DFT results

silver diffusing through bulk rhodium | r²SCAN (remark: this method missed its lab check) | migration barrier of the Ag_Rh–V_Rh complex 1.83 eV